Calculated properties

crystal, system, theory, remark, direct multiphonon capture cross-section at 300 K (hole capture at charge 0) [cm²]
baddeleyite-type hafnium dioxide, "V_O-Si_Hf complex, 3-coordinate O site, mean O–Hf bond length 2.08 Å, spin-only moments 1 μB (charge +1) and 0 μB (charge 0), charge +1 in a higher-lying local minimum", r²SCAN + one-dimensional multiphonon theory with HSE06 coupling, "one charge is never the lowest (negative U); the host also self-traps holes; depends on where the coupling is taken; such values missed their lab check badly, and real capture can be far faster", 1.6e-19